Calculated properties

[HSE06 with spin–orbit coupling] InₓGa₁₋ₓN (x = 0.25)/AlₓGa₁₋ₓN (x = 0.75) heterostructure on a (0001) GaN substrate (remark: this method failed a lab check: barrier for holes): valence band lineup (In₀.₂₅Ga₀.₇₅N measured from Al₀.₇₅Ga₀.₂₅N) = 0.690 eV
[r2SCAN] crystalline PdTa gate electrode on Al₂O₃, interfacial oxygen 7 nm⁻² (remark: a learned potential made the glass; this method failed its lab check): effective gate work function φ_m,eff = 5.165 eV
[r2SCAN+rVV10] film of hexagonal CaAgP (0001) on hexagonal InN (0001)A: separation work = 2.09 J m-2, minimum distance across the interface d_min = 2.32 Å, interface dipole potential step ΔV = -0.80 eV
[r2SCAN] crystalline Mo3Pt on amorphous ZrO2 with 7 O/nm² between them (remark: a learned potential made the glass): vacuum work function of the separated metal slab = 5.570 eV, work of separation W_sep without relaxation = 2.475 J m-2